Calculated properties

Task: estimate the r2SCAN result for CaK2H4 (I4/mmm, tetragonal).
Answer: density 1.48 g/cm³, energy above competing phases 28 meV/atom and cohesive energy 2.30 eV/atom

Task: estimate the r2SCAN+rVV10 result for Bi2BaNa4 (R-3m, rhombohedral).
Answer: formation energy -0.7 eV per atom

Q: What does r2SCAN give for Co2MnNb (Fm-3m, cubic)?
A: The density is 8.32 g/cm³, the cohesive energy is 5.01 eV/atom and the states at Fermi level is 0.48 per eV per atom.

Task: estimate the r2SCAN+D4 result for WTe2O7 (Pmn2_1, orthorhombic).
Answer: volume 16 Å³ per atom

Task: estimate the r2SCAN+rVV10 result for PdK4P2Br2 (Cmcm, orthorhombic).
Answer: volume 29 Å³ per atom

Q: What does r2SCAN+rVV10 give for half-Heusler BiPdLu (F-43m, cubic)?
A: The shear modulus is 44 GPa and the Young's modulus is 114 GPa.

Task: estimate the r2SCAN result for Al4MoTi4 (P4/mmm, tetragonal).
Answer: volume 16 Å³ per atom

Q: What does r2SCAN give for ReMn3Mg2O8 (C2/m, monoclinic)?
A: The formation energy is -2.2 eV per atom.

Task: estimate the AFQMC on the volume (against r2SCAN) result for Cs3SbO4 (I-43m, cubic).
Answer: correction by AFQMC to the volume -3.1 %

Task: estimate the PBEsol+DMFT at 600 K with U = 12 eV result for CaCuO2 (P4/mmm) (u: 12.0, double counting: following, kelvin: 600).
Answer: magnetic ions' share of the states at the poorer edge of the gap by DMFT, taken as 0 if there is no gap or a wide band sets it 0.0 %

Task: estimate the r2SCAN result for LiNaO (P-62m, hexagonal).
Answer: density 2.56 g/cm³ and cohesive energy 3.39 eV/atom

Task: estimate the r2SCAN result for OsMnCa2O6 (P2_1/c, monoclinic).
Answer: computed band gap 0.0 eV

Task: estimate the r2SCAN result for Hf3SbN (Cmcm, orthorhombic).
Answer: formation energy -1.1 eV per atom

Task: estimate the r2SCAN+rVV10 result for cubic perovskite rubidium calcium hydride.
Answer: formation energy -0.5 eV per atom

Task: estimate the PBE+U result for iron(III) vanadate (FeVO4) (I-4, tetragonal).
Answer: density 2.01 g/cm³
Experimentally, FeVO4 (P-1) has a density of 3650 kg/m³.

Q: What does r2SCAN give for Ba2FeReO6 (Fm-3m)?
A: The computed band gap is 0.0 eV.